At the transition-state theory on r2SCAN+rVV10 level, the reaction Ru(chd)(CO)3 → C9H7O3Ru* + H* (by C-H scission, on the surface's metal atoms; Ru(chd)(CO)3 = tricarbonyl(1,3-cyclohexadiene)ruthenium) at a full inhibitor layer of pyridine (bound by pyridine → C5H4N* + ½ H2; 4.5 per nm²) on bare TiN(100) (1.78 nm² cell, gas at 10 Pa) (remark: not checked against measurements; from a constrained structure, not a true saddle; its electronic state is in doubt; the final products' energy is unknown; with estimated vibrations) shows a log10 of net reaction events per site per second at 150 °C, disregarding competing reactions of -37.5, a log10 of net reaction events per site per second at 250 °C, disregarding competing reactions of -30.7 and a log10 of net reaction events per site per second at 350 °C, disregarding competing reactions of -26.1.